Calculations on B2 Cs2 O6 Zr1 (space group R3̄m, no. 166) with optB86b-vdW yield a formation enthalpy of -2.7 eV per atom.